HSE06@PBE gives monoclinic As5 Ga6 P1(010) (Cm) (6.1 Å slab) an EA of 4.5 eV.
HSE06@PBE predicts that a sheet of HfSSe (C2/m) (2 layers) has an EA of 4.7 eV.